Simulation summary

## cubic spinel CoFe2O4
r2SCAN+rVV10 results
density: 5.33 g/cm³
cohesive energy: 5.30 eV/atom
states at Fermi level: 0.29 per eV per atom
observed: density 5300 kg/m³ (literature input to plate model)

## Ba2TiO4 in #139
DFT-r2SCAN results
density: 5.99 g/cm³
energy above competing phases: 17 meV/atom
cohesive energy: 6.13 eV/atom
observed: Ba2TiO4 (P21/c): density 5.3 g/cm³ (pycnometric)

## BaSbO2Cl in #63
r2SCAN+rVV10 results
density: 5.27 g/cm³
energy above competing phases: -58 meV/atom
cohesive energy: 4.80 eV/atom

## Li2AuBi in Cmcm
DFT-r2SCAN results
density: 8.22 g/cm³
cohesive energy: 2.68 eV/atom
states at Fermi level: 0.04 per eV per atom